Simulation summary

BaCrS₃ (#62) | r2SCAN | mean Bader basin volume V_Bader of Ba: 25.7 Å^3 | mean Bader basin volume V_Bader of Cr: 9.1 Å^3 | mean Bader basin volume V_Bader of S: 25.3 Å^3
C₁₅H₁₃ClN₂O₃ (#2) | r2SCAN+rVV10 | mean Bader basin volume V_Bader of C: 9.7 Å^3 | mean Bader basin volume V_Bader of H: 5.7 Å^3 | mean Bader basin volume V_Bader of O: 15.9 Å^3 | mean Bader basin volume V_Bader of N: 13.2 Å^3 | mean Bader basin volume V_Bader of Cl: 28.6 Å^3
C4H10Cl2N6O4Zn (P21/c) | r2SCAN+rVV10 | mean Bader basin volume V_Bader of Zn: 9.0 Å^3 | mean Bader basin volume V_Bader of C: 3.8 Å^3 | mean Bader basin volume V_Bader of O: 15.0 Å^3 | mean Bader basin volume V_Bader of N: 15.1 Å^3 | mean Bader basin volume V_Bader of H: 2.9 Å^3 | mean Bader basin volume V_Bader of Cl: 31.7 Å^3
La₄PtRu (#15) | r2SCAN | mean Bader basin volume V_Bader of La: 27.4 Å^3 | mean Bader basin volume V_Bader of Ru: 35.8 Å^3 | mean Bader basin volume V_Bader of Pt: 38.6 Å^3
Bi₂MgPd₉ (#123) | r2SCAN | mean Bader basin volume V_Bader of Mg: 5.5 Å^3 | mean Bader basin volume V_Bader of Pd: 17.3 Å^3 | mean Bader basin volume V_Bader of Bi: 18.4 Å^3
Ga₃LaPt₄Sr₂ (#115) | r2SCAN | mean Bader basin volume V_Bader of Sr: 18.8 Å^3 | mean Bader basin volume V_Bader of La: 21.7 Å^3 | mean Bader basin volume V_Bader of Pt: 27.8 Å^3 | mean Bader basin volume V_Bader of Ga: 16.9 Å^3
C₁₁H₁₆Cl₂N₂O₂Zn (#2) | r2SCAN+rVV10 | mean Bader basin volume V_Bader of N: 11.3 Å^3 | mean Bader basin volume V_Bader of H: 5.6 Å^3 | mean Bader basin volume V_Bader of Zn: 11.3 Å^3 | mean Bader basin volume V_Bader of C: 9.3 Å^3 | mean Bader basin volume V_Bader of O: 15.2 Å^3 | mean Bader basin volume V_Bader of Cl: 32.6 Å^3
LaY2ScS6 (R3) | r2SCAN+rVV10 | mean Bader basin volume V_Bader of La: 21.7 Å^3 | mean Bader basin volume V_Bader of Y: 14.7 Å^3 | mean Bader basin volume V_Bader of Sc: 10.5 Å^3 | mean Bader basin volume V_Bader of S: 31.4 Å^3
BiLuO₄ (#14) | r2SCAN | mean Bader basin volume V_Bader of Lu: 11.9 Å^3 | mean Bader basin volume V_Bader of Bi: 12.7 Å^3 | mean Bader basin volume V_Bader of O: 13.5 Å^3
Sr2Pt2ZnAl (Ibam) | r2SCAN | mean Bader basin volume V_Bader of Sr: 20.7 Å^3 | mean Bader basin volume V_Bader of Pt: 37.4 Å^3 | mean Bader basin volume V_Bader of Zn: 15.0 Å^3 | mean Bader basin volume V_Bader of Al: 7.7 Å^3
Ga₂Zn₃Zr₃ (#63) | r2SCAN | mean Bader basin volume V_Bader of Zr: 16.3 Å^3 | mean Bader basin volume V_Bader of Zn: 17.8 Å^3 | mean Bader basin volume V_Bader of Ga: 19.4 Å^3
Ga₂HgS₂Te₂ (#5) | r2SCAN+rVV10 | mean Bader basin volume V_Bader of Hg: 27.0 Å^3 | mean Bader basin volume V_Bader of Ga: 15.1 Å^3 | mean Bader basin volume V_Bader of Te: 37.5 Å^3 | mean Bader basin volume V_Bader of S: 28.9 Å^3
AuIn2Se4 (I-4) | r2SCAN+rVV10 | mean Bader basin volume V_Bader of Au: 25.9 Å^3 | mean Bader basin volume V_Bader of In: 20.8 Å^3 | mean Bader basin volume V_Bader of Se: 30.4 Å^3
Sb (Pmma) | r2SCAN+rVV10 | mean Bader basin volume V_Bader of Sb: 29.8 Å^3
Ba2IrN (I-42d) | r2SCAN+rVV10 | mean Bader basin volume V_Bader of Ba: 37.1 Å^3 | mean Bader basin volume V_Bader of Ir: 33.3 Å^3 | mean Bader basin volume V_Bader of N: 12.7 Å^3
AgIrZn₆ (#25) | r2SCAN | mean Bader basin volume V_Bader of Ir: 20.4 Å^3 | mean Bader basin volume V_Bader of Ag: 17.5 Å^3 | mean Bader basin volume V_Bader of Zn: 12.6 Å^3
MoTaTi (#156) | r2SCAN | mean Bader basin volume V_Bader of Ti: 10.9 Å^3 | mean Bader basin volume V_Bader of Ta: 18.9 Å^3 | mean Bader basin volume V_Bader of Mo: 20.4 Å^3
Al₄Fe₉La (#140) | r2SCAN | mean Bader basin volume V_Bader of La: 21.7 Å^3 | mean Bader basin volume V_Bader of Fe: 15.7 Å^3 | mean Bader basin volume V_Bader of Al: 9.8 Å^3
AsCsHTl (#156) | r2SCAN+rVV10 | mean Bader basin volume V_Bader of Cs: 39.6 Å^3 | mean Bader basin volume V_Bader of Tl: 39.5 Å^3 | mean Bader basin volume V_Bader of As: 35.0 Å^3 | mean Bader basin volume V_Bader of H: 9.8 Å^3
Cr₂O₁₃P₃ (#14) | r2SCAN+U | mean Bader basin volume V_Bader of Cr: 6.3 Å^3 | mean Bader basin volume V_Bader of P: 2.8 Å^3 | mean Bader basin volume V_Bader of O: 15.2 Å^3
C10H14B2Cl4N2O4Pd (P-1) | r2SCAN+rVV10 | mean Bader basin volume V_Bader of Cl: 29.4 Å^3
AuI₆Rb (#2) | r2SCAN+rVV10 | mean Bader basin volume V_Bader of Rb: 30.1 Å^3 | mean Bader basin volume V_Bader of Au: 25.1 Å^3 | mean Bader basin volume V_Bader of I: 45.1 Å^3
MnNi₂Rh (#123) | r2SCAN | mean Bader basin volume V_Bader of Mn: 10.0 Å^3 | mean Bader basin volume V_Bader of Ni: 11.4 Å^3 | mean Bader basin volume V_Bader of Rh: 15.6 Å^3
HfPdZr (#123) | r2SCAN | mean Bader basin volume V_Bader of Hf: 18.1 Å^3 | mean Bader basin volume V_Bader of Zr: 16.9 Å^3 | mean Bader basin volume V_Bader of Pd: 22.9 Å^3
As₂CrO₈Sr (#12) | r2SCAN+U | mean Bader basin volume V_Bader of Sr: 17.7 Å^3 | mean Bader basin volume V_Bader of Cr: 6.7 Å^3 | mean Bader basin volume V_Bader of As: 7.8 Å^3 | mean Bader basin volume V_Bader of O: 14.8 Å^3
FeZr₃ (#71) | r2SCAN | mean Bader basin volume V_Bader of Zr: 19.3 Å^3 | mean Bader basin volume V_Bader of Fe: 22.1 Å^3
CsPH2Cl8 (P-1) | r2SCAN+rVV10 | mean Bader basin volume V_Bader of Cs: 35.6 Å^3 | mean Bader basin volume V_Bader of P: 7.0 Å^3 | mean Bader basin volume V_Bader of H: 3.8 Å^3 | mean Bader basin volume V_Bader of Cl: 29.7 Å^3
IrO₅Sr₂ (#62) | r2SCAN | mean Bader basin volume V_Bader of Sr: 16.2 Å^3 | mean Bader basin volume V_Bader of Ir: 10.3 Å^3 | mean Bader basin volume V_Bader of O: 13.1 Å^3
AgNO₃ (#161) | r2SCAN | mean Bader basin volume V_Bader of Ag: 18.7 Å^3 | mean Bader basin volume V_Bader of N: 5.8 Å^3 | mean Bader basin volume V_Bader of O: 12.8 Å^3
As₃La (#12) | r2SCAN | mean Bader basin volume V_Bader of La: 22.0 Å^3 | mean Bader basin volume V_Bader of As: 24.3 Å^3
Al₄Pd₅Sc (#123) | r2SCAN | mean Bader basin volume V_Bader of Sc: 11.1 Å^3 | mean Bader basin volume V_Bader of Pd: 22.2 Å^3 | mean Bader basin volume V_Bader of Al: 6.7 Å^3
IrNi₈Pt₂ (#2) | r2SCAN | mean Bader basin volume V_Bader of Ni: 10.3 Å^3 | mean Bader basin volume V_Bader of Ir: 15.9 Å^3 | mean Bader basin volume V_Bader of Pt: 16.4 Å^3